H in place of O at the 180° domain wall on (010) in polar orthorhombic (Pca21) HfO2, with the tetragonal pattern kept and the polar layers in register, charge +1, defect at (0.25, 0.75, 0.25) of the non-polar parent's cell, 3-fold O site, one defect per 53 Å² of wall, wall moving with oxygen staying in its cation tetrahedron by HSE06 on r2SCAN+rVV10 geometries (remark: not checked against measurements) → domain-wall propagation barrier in the absence of the defect, at equal wall area 0.254 eV
N_O at the 180° domain wall on (100) in polar orthorhombic HfO2 (space group Pca2_1), tetragonal mode preserved across the wall, polar layers in registry, charge state -1, defect at (0.25, 0.75, 0.25) in the nonpolar parent cell, 3-fold coordinated O site, one defect per 51 Å² of wall, wall motion with O remaining inside its cation tetrahedron by LDA on r2SCAN+rVV10 geometries (remark: not checked against measurements; depends on the cell's width) → domain-wall propagation barrier in the absence of the defect, at equal wall area 0.316 eV
Si_Hf–V_O complex at the 180° (010) domain wall in orthorhombic Pca2_1 Hf0.5Zr0.5O2, tetragonal pattern: kept, polar layers: in register, cation order: alternating planes along c, defect charge: 0, positions in nonpolar parent cell: (0, 0, 0) and (0.25, -0.25, 0.25), O site coordination: 3, wall area per defect: 53 Å², wall motion path: O stays in its cation tetrahedron by r2SCAN+rVV10 (remark: not checked against measurements) → domain-wall propagation barrier in the absence of the defect, at equal wall area 0.141 eV
a proton bound to N at the 180° domain wall on (10-10) in wurtzite AlN, the zigzag inversion boundary IDB*, charge +1, one defect per 93 Å² of wall, wall moving held flat by r2SCAN+rVV10 (remark: not checked against measurements) → domain-wall propagation barrier in the absence of the defect, at equal wall area 3.109 eV
Sc in place of Al paired with a vacancy of N at the 180° domain wall on (11-20) in wurtzite AlN, the armchair inversion boundary, charge +1, defect at (0.333, 0.667, 0) and (-0.333, 0.333, 0) of the non-polar parent's cell, one defect per 107 Å² of wall, wall moving held flat by r2SCAN on r2SCAN+rVV10 geometries (remark: not checked against measurements) → domain-wall propagation barrier in the absence of the defect, at equal wall area 2.048 eV
Y_Zr–V_O complex at the 180° (010) domain wall in orthorhombic Pca2_1 ZrO2, same tetragonal distortion in both domains, no polar-layer offset, q = +1, complex at nonpolar parent coordinates (0, 0, 0) and (-0.25, -0.25, -0.25), 3-coordinate O site, 54 Å² of DW per complex, DW motion without O leaving its cation tetrahedron by HSE06 on r2SCAN+rVV10 geometries (remark: not checked against measurements) → domain-wall propagation barrier in the absence of the defect, at equal wall area 0.041 eV
Zn_Al at the 180° domain wall parallel to (21-30) in hexagonal wurtzite AlN, IDB*-type boundary kinked every 2½ cells, advancing by displacement of its kinks, defect in the -1 charge state, 82 Å² of wall per defect by PBEsol on r2SCAN+rVV10 geometries (remark: not checked against measurements) → domain-wall propagation barrier in the absence of the defect, at equal wall area 0.940 eV
Al in place of Hf paired with a vacancy of O at the 180° domain wall on (010) in polar orthorhombic (Pca21) HfO2, with the tetragonal pattern reversed and the polar layers in register, which is locally Pbca, charge +1, defect at (0, 0, 0) and (0.25, -0.25, 0.25) of the non-polar parent's cell, 3-fold O site, one defect per 53 Å² of wall, wall moving with oxygen staying in its cation tetrahedron by r2SCAN+rVV10 (remark: not checked against measurements) → domain-wall propagation barrier in the absence of the defect, at equal wall area 2.124 eV
Li-site Er at the (11-20) 180° domain boundary in R3c LiNbO3, Y wall, defect charge +2, fractional position (0.25, 0.25, 0.25) in the non-polar parent's rhombohedral cell, areal density one defect per 82 Å² by HSE06 on r2SCAN+rVV10 geometries (remark: not checked against measurements) → domain-wall propagation barrier in the absence of the defect, at equal wall area 0.219 eV
Ga_Zr at the 180° domain wall on (010) in polar orthorhombic ZrO2 (space group Pca2_1), tetragonal mode in antiphase across the wall, in-register polar layers (Pbca-like), -1 charge state, defect position (0, 0, 0) in nonpolar parent cell units, one defect every 54 Å² of wall, wall motion via oxygen crossing the cation layer by r2SCAN on r2SCAN+rVV10 geometries (remark: not checked against measurements) → domain-wall propagation barrier in the absence of the defect, at equal wall area 0.688 eV
Nb_Ga at the 180° domain wall parallel to (10-10) in hexagonal wurtzite GaN, IDB* zigzag wall, q = +2, 99 Å² of wall per defect, wall kept planar as it moves by r2SCAN+rVV10 (remark: not checked against measurements) → domain-wall propagation barrier in the absence of the defect, at equal wall area 3.439 eV
F_O defect at a head-to-tail 90° (101) domain wall in tetragonal PbTiO3, charge state +1, defect at fractional coordinates (0, 0.5, 0.5) of the nonpolar parent cell, one defect per 89 Å² of domain wall by r2SCAN on r2SCAN+rVV10 geometries (remark: not checked against measurements; a lower bound) → domain-wall propagation barrier in the absence of the defect, at equal wall area 0.047 eV